According to LC-ωPBE-D3(BJ)/SMD//B3LYP-D4 with no outer waters, the aqueous conversion of [Co(C4H5NO4)(H2O)3] (octahedral, quartet, ligand bound by 1 amine N and 2 carboxyl O) to [Co(C4H5NO4)(H2O)4] (octahedral, quartet, ligand bound by 1 amine N and 1 carboxyl O) (balanced by liquid water; ligand, in any protonation state: L-aspartate) (remark: not checked against measurements) has a standard Gibbs energy change at 25 °C of 22.3 kJ/mol.
According to LC-ωPBE-D3(BJ)/SMD//B3LYP-D4 with no outer waters, the aqueous conversion of [Cd(C2H7NO)(OH)(H2O)4]⁺ (octahedral, singlet, ligand bound by 1 amine N, protonated at alcohol O) to [Cd(C2H7NO)(OH)(H2O)]⁺ (tetrahedral, singlet, ligand bound by 1 alcohol OH and 1 amine N, protonated at coordinated alcohol O) (balanced by liquid water; ligand, in any protonation state: ethanolamine) (remark: not checked against measurements) has a standard Gibbs energy change at 25 °C of -19.6 kJ/mol.
At the LC-ωPBE-D3(BJ)/SMD//B3LYP-D4 with no outer waters level, the aqueous conversion of [SbBr(OH)2(H2O)] (seesaw, singlet) to [SbBr(OH)2(H2O)2] (square pyramidal, singlet) (balanced by liquid water) (remark: not checked against measurements) shows a standard Gibbs energy change at 25 °C of 13.0 kJ/mol.
According to PBE0-D3(BJ)/SMD//B3LYP-D4 with no outer waters, the aqueous conversion of [WO2(C2H4NO2)(OH)2]⁻ (distorted octahedral, singlet, ligand bound by 1 O on N and 1 carbonyl O, protonated at amide N) to [WO2(C2H3NO2)(OH)]⁻ (trigonal bipyramidal, singlet, ligand bound by 1 O on N and 1 carbonyl O) (balanced by liquid water; ligand, in any protonation state: acetohydroxamate) (remark: not checked against measurements) has a standard Gibbs energy change at 25 °C of 7.0 kJ/mol.
At the PBE0-D3(BJ)/SMD//B3LYP-D4 with no outer waters level, the aqueous conversion of [Fe(C7H4O3)(H2O)4]⁺ (octahedral, sextet, ligand bound by 1 carboxyl O and 1 phenolic O) to [Fe(C7H5O3)(OH)(H2O)3]⁺ (octahedral, sextet, ligand bound by 1 carboxyl O and 1 phenolic O, protonated at carboxyl O) (balanced by liquid water; ligand, in any protonation state: salicylate) (remark: not checked against measurements) shows a standard Gibbs energy change at 25 °C of 20.7 kJ/mol.
According to LC-ωPBE-D3(BJ)/SMD//B3LYP-D4 with no outer waters, the aqueous conversion of [TeO(C2HO4)2(OH)3]⁻ (octahedral, singlet, ligand bound by 2 carboxyl O, protonated at carboxyl O ×2) to [TeO(C2O4)2(OH)]⁻ (octahedral, singlet, ligand bound by 4 carboxyl O) (balanced by liquid water; ligand, in any protonation state: oxalate) (remark: not checked against measurements) has a standard Gibbs energy change at 25 °C of -35.6 kJ/mol.
At the r²SCAN-D4/SMD//B3LYP-D4 with no outer waters level, the aqueous conversion of [Ca(NO3)(OH)(H2O)5] (distorted pentagonal bipyramidal, singlet, ligand bound by 1 O) to [Ca(NO3)(OH)(H2O)4] (capped trigonal prismatic, singlet, ligand bound by 2 O) (balanced by liquid water; ligand, in any protonation state: nitrate) (remark: not checked against measurements) shows a standard Gibbs energy change at 25 °C of 1.8 kJ/mol.
At the ωB97M-V/SMD//B3LYP-D4 with no outer waters level, the aqueous conversion of [Mn(C2H7O7P2)(H2O)4]⁺ (octahedral, sextet, ligand bound by 2 phosphoryl O, protonated at alcohol O and phosphoryl O ×3) to [Mn(C2H7O7P2)(H2O)3]⁺ (octahedral, sextet, ligand bound by 1 alcohol OH and 2 phosphoryl O, protonated at coordinated alcohol O and phosphoryl O ×3) (balanced by liquid water; ligand, in any protonation state: 1-hydroxyethane-1,1-diphosphonate) (remark: not checked against measurements) shows a standard Gibbs energy change at 25 °C of 7.9 kJ/mol.
At the ωB97M-V/SMD//B3LYP-D4 with no outer waters level, the aqueous conversion of [In(C5H8NO2)(H2O)4]²⁺ (octahedral, singlet, ligand bound by 1 amine N and 1 carboxyl O) to [In(C5H9NO2)(OH)(H2O)4]²⁺ (octahedral, singlet, ligand bound by 1 carboxyl O, protonated at amine N) (balanced by liquid water; ligand, in any protonation state: L-prolinate) (remark: not checked against measurements) shows a standard Gibbs energy change at 25 °C of 2.9 kJ/mol.
At the r²SCAN-D4/SMD//B3LYP-D4 with no outer waters level, the aqueous conversion of [Ce(NO3)(H2O)7]²⁺ (capped square antiprismatic, doublet, ligand bound by 2 O) to [Ce(NO3)(H2O)8]²⁺ (capped square antiprismatic, doublet, ligand bound by 1 O) (balanced by liquid water; ligand, in any protonation state: nitrate) (remark: not checked against measurements; Ce's f orbital was held fixed, which can move it by several kJ/mol) shows a standard Gibbs energy change at 25 °C of 13.3 kJ/mol.
According to LC-ωPBE-D3(BJ)/SMD//B3LYP-D4 with no outer waters, the aqueous conversion of [Pd(C3H2O4)2]²⁻ (square planar, singlet, ligand bound by 4 carboxyl O) to [Pd(C3H2O4)2(H2O)]²⁻ (square planar, singlet, ligand bound by 3 carboxyl O) (balanced by liquid water; ligand, in any protonation state: malonate) (remark: not checked against measurements) has a standard Gibbs energy change at 25 °C of 34.6 kJ/mol.
According to LC-ωPBE-D3(BJ)/SMD//B3LYP-D4 with no outer waters, the aqueous conversion of [CeF2(H2O)7]²⁺ (tricapped trigonal prismatic, singlet) to [CeF2(H2O)6]²⁺ (dodecahedral, singlet) (balanced by liquid water) (remark: not checked against measurements) has a standard Gibbs energy change at 25 °C of -28.4 kJ/mol.
At the PBE0-D3(BJ)/SMD//B3LYP-D4 with no outer waters level, the aqueous conversion of [Fe(C2H8N2)(OH)(H2O)3]⁺ (distorted octahedral, quintet, ligand bound by 2 amine N) to [Fe(C2H8N2)(OH)(H2O)]⁺ (tetrahedral, quintet, ligand bound by 2 amine N) (balanced by liquid water; ligand, in any protonation state: ethylenediamine) (remark: not checked against measurements) shows a standard Gibbs energy change at 25 °C of -2.8 kJ/mol.
At the ωB97M-V/SMD//B3LYP-D4 with no outer waters level, the aqueous conversion of [Sc(C2H5O7P2)(H2O)4] (pentagonal bipyramidal, singlet, ligand bound by 3 phosphoryl O, protonated at alcohol O and phosphoryl O) to [Sc(C2H5O7P2)(H2O)6] (square antiprismatic, singlet, ligand bound by 2 phosphoryl O, protonated at alcohol O and phosphoryl O) (balanced by liquid water; ligand, in any protonation state: 1-hydroxyethane-1,1-diphosphonate) (remark: not checked against measurements) shows a standard Gibbs energy change at 25 °C of 20.0 kJ/mol.
According to LC-ωPBE-D3(BJ)/SMD//B3LYP-D4 with no outer waters, the aqueous conversion of [Ge(C3H2O4)2(OH)(H2O)]⁻ (octahedral, singlet, ligand bound by 4 carboxyl O) to [Ge(C3H2O4)(C3H3O4)(OH)2]⁻ (trigonal bipyramidal, singlet, ligand bound by 3 carboxyl O, protonated at carboxyl O) (balanced by liquid water; ligand, in any protonation state: malonate) (remark: not checked against measurements) has a standard Gibbs energy change at 25 °C of 4.3 kJ/mol.
At the ωB97M-V/SMD//B3LYP-D4 with no outer waters level, the aqueous conversion of [Fe(C5H8NO4)(OH)(H2O)3]⁺ (octahedral, sextet, ligand bound by 1 amine N and 1 carboxyl O, protonated at carboxyl O) to [Fe(C5H8NO4)(OH)(H2O)3]⁺ (octahedral, sextet, ligand bound by 2 carboxyl O, protonated at amine N) (ligand, in any protonation state: L-glutamate) (remark: not checked against measurements) shows a standard Gibbs energy change at 25 °C of 2.1 kJ/mol.
According to ωB97M-V/SMD//B3LYP-D4 with 12 explicit outer waters and a learned potential's vibrations, the aqueous conversion of [Cr(C2H6NO)(H2O)4]²⁺ (octahedral, quartet, ligand bound by 1 alcohol O and 1 amine N) to [Cr(C2H7NO)(OH)(H2O)4]²⁺ (octahedral, quartet, ligand bound by 1 alcohol O, protonated at amine N) (balanced by liquid water; ligand, in any protonation state: ethanolamine) (remark: not checked against measurements; unsure by about 10 kJ/mol) has a standard Gibbs energy change at 25 °C of 17.0 kJ/mol.
According to LC-ωPBE-D3(BJ)/SMD//B3LYP-D4 with no outer waters, the aqueous conversion of [Nb(O2)3(H2O)2]⁻ (roughly dodecahedral, singlet, ligand bound by 6 O) to [Nb(HO2)(O2)2(OH)]⁻ (pentagonal pyramidal, singlet, ligand bound by 5 O, protonated at O) (balanced by liquid water; ligand, in any protonation state: peroxide) (remark: not checked against measurements) has a standard Gibbs energy change at 25 °C of 5.2 kJ/mol.
According to r²SCAN-D4/SMD//B3LYP-D4 with no outer waters, the aqueous conversion of [BaF(H2O)7]⁺ (distorted dodecahedral, singlet) to [BaF(H2O)6]⁺ (pentagonal bipyramidal, singlet) (balanced by liquid water) (remark: not checked against measurements) has a standard Gibbs energy change at 25 °C of -4.5 kJ/mol.
At the r²SCAN-D4/SMD//B3LYP-D4 with no outer waters level, the aqueous conversion of [Hg(SO4)(OH)(H2O)2]⁻ (distorted seesaw, singlet, ligand bound by 1 sulfuryl O) to [Hg(SO4)(OH)]⁻ (linear, singlet, ligand bound by 1 sulfuryl O) (balanced by liquid water; ligand, in any protonation state: sulfate) (remark: not checked against measurements) shows a standard Gibbs energy change at 25 °C of -4.0 kJ/mol.
At the ωB97M-V/SMD//B3LYP-D4 with no outer waters level, the aqueous conversion of [LaF2(OH)(H2O)5] (distorted square antiprismatic, singlet) to [LaF2(OH)(H2O)2] (trigonal bipyramidal, singlet) (balanced by liquid water) (remark: not checked against measurements) shows a standard Gibbs energy change at 25 °C of -24.8 kJ/mol.
At the r²SCAN-D4/SMD//B3LYP-D4 with no outer waters level, the aqueous conversion of [Pb(C4H5O6)(H2O)4]⁺ (roughly square pyramidal, singlet, ligand bound by 1 carboxyl O, protonated at alcohol O ×2 and carboxyl O) to [Pb(C4H5O6)(H2O)2]⁺ (pyramidal, with the ion at the apex, singlet, ligand bound by 1 alcohol OH and 1 carboxyl O, protonated at alcohol O, carboxyl O and coordinated alcohol O) (balanced by liquid water; ligand, in any protonation state: L-tartrate) (remark: not checked against measurements) shows a standard Gibbs energy change at 25 °C of 0.9 kJ/mol.
According to ωB97M-V/SMD//B3LYP-D4 with no outer waters, the aqueous conversion of [TaO(C6H5O7)(OH)2]²⁻ (distorted octahedral, singlet, ligand bound by 1 alcohol O and 2 carboxyl O, protonated at carboxyl O) to [Ta(C6H5O7)(OH)4]²⁻ (octahedral, singlet, ligand bound by 1 alcohol O and 1 carboxyl O, protonated at carboxyl O) (balanced by liquid water; ligand, in any protonation state: citrate) (remark: not checked against measurements) has a standard Gibbs energy change at 25 °C of 28.4 kJ/mol.
According to ωB97M-V/SMD//B3LYP-D4 with 12 explicit outer waters and a learned potential's vibrations, the aqueous conversion of [Pt(CH2N5)2(H2O)2] (square planar, singlet, ligand bound by 2 ring N) to [Pt(CH2N5)(CH3N5)(OH)(H2O)] (square planar, singlet, ligand bound by 2 ring N, protonated at ring N) (balanced by liquid water; ligand, in any protonation state: 5-aminotetrazolate) (remark: not checked against measurements; unsure by about 10 kJ/mol) has a standard Gibbs energy change at 25 °C of 21.0 kJ/mol.
According to PBE0-D3(BJ)/SMD//B3LYP-D4 with no outer waters, the aqueous conversion of [Sn(C2HO4)(H2O)3]⁺ (roughly square pyramidal, singlet, ligand bound by 2 carboxyl O, protonated at carboxyl O) to [Sn(C2HO4)(H2O)2]⁺ (seesaw, singlet, ligand bound by 2 carboxyl O, protonated at carboxyl O) (balanced by liquid water; ligand, in any protonation state: oxalate) (remark: not checked against measurements) has a standard Gibbs energy change at 25 °C of -4.9 kJ/mol.
According to r²SCAN-D4/SMD//B3LYP-D4 with no outer waters, the aqueous conversion of [Hg(C3H4N2)2(H2O)2]²⁺ (roughly seesaw, singlet, ligand bound by 2 ring N, protonated at ring N ×2) to [Hg(C3H4N2)2(H2O)]²⁺ (T-shaped, singlet, ligand bound by 2 ring N, protonated at ring N ×2) (balanced by liquid water; ligand, in any protonation state: imidazole) (remark: not checked against measurements) has a standard Gibbs energy change at 25 °C of -1.8 kJ/mol.
According to ωB97M-V/SMD//B3LYP-D4 with no outer waters, the aqueous conversion of [Ce(C2H5O7P2)(OH)(H2O)4] (dodecahedral, singlet, ligand bound by 3 phosphoryl O, protonated at alcohol O and phosphoryl O) to [Ce(C2H5O7P2)(OH)(H2O)4] (square antiprismatic, singlet, ligand bound by 1 alcohol O and 2 phosphoryl O, protonated at phosphoryl O ×2) (ligand, in any protonation state: 1-hydroxyethane-1,1-diphosphonate) (remark: not checked against measurements) has a standard Gibbs energy change at 25 °C of 1.4 kJ/mol.
At the LC-ωPBE-D3(BJ)/SMD//B3LYP-D4 with no outer waters level, the aqueous conversion of [Cu(C4H4O5)(H2O)3]⁻ (roughly seesaw, singlet, ligand bound by 1 carboxyl O, protonated at alcohol O) to [Cu(C4H4O5)(H2O)]⁻ (T-shaped, singlet, ligand bound by 1 alcohol OH and 1 carboxyl O, protonated at coordinated alcohol O) (balanced by liquid water; ligand, in any protonation state: L-malate) (remark: not checked against measurements) shows a standard Gibbs energy change at 25 °C of -19.6 kJ/mol.
According to PBE0-D3(BJ)/SMD//B3LYP-D4 with no outer waters, the aqueous conversion of [Fe(C2H3O2)(OH)(H2O)4] (octahedral, quintet, ligand bound by 1 carboxyl O) to [Fe(C2H3O2)(OH)(H2O)2] (trigonal bipyramidal, quintet, ligand bound by 2 carboxyl O) (balanced by liquid water; ligand, in any protonation state: acetate) (remark: not checked against measurements) has a standard Gibbs energy change at 25 °C of -10.2 kJ/mol.
According to LC-ωPBE-D3(BJ)/SMD//B3LYP-D4 with no outer waters, the aqueous conversion of [Ta(C6H5O3)(OH)4] (distorted octahedral, singlet, ligand bound by 1 carbonyl O and 1 phenolic O) to [TaO(C6H5O3)(OH)2] (square pyramidal, singlet, ligand bound by 1 carbonyl O and 1 phenolic O) (balanced by liquid water; ligand, in any protonation state: maltolate) (remark: not checked against measurements) has a standard Gibbs energy change at 25 °C of 16.7 kJ/mol.
At the ωB97M-V/SMD//B3LYP-D4 with 12 explicit outer waters and a learned potential's vibrations level, the aqueous conversion of [Y(C5H7O2)(OH)(H2O)5]⁺ (square antiprismatic, singlet, ligand bound by 2 carbonyl O) to [Y(C5H7O2)(OH)(H2O)4]⁺ (pentagonal bipyramidal, singlet, ligand bound by 2 carbonyl O) (balanced by liquid water; ligand, in any protonation state: acetylacetonate) (remark: not checked against measurements; unsure by about 10 kJ/mol) shows a standard Gibbs energy change at 25 °C of 15.0 kJ/mol.
At the ωB97M-V/SMD//B3LYP-D4 with no outer waters level, the aqueous conversion of [Sn(H3SiO4)(OH)(H2O)2] (seesaw, singlet, ligand bound by 1 O, protonated at O ×3) to [Sn(H3SiO4)(OH)(H2O)] (trigonal pyramidal, singlet, ligand bound by 1 O, protonated at O ×3) (balanced by liquid water; ligand, in any protonation state: silicate) (remark: not checked against measurements) shows a standard Gibbs energy change at 25 °C of -8.2 kJ/mol.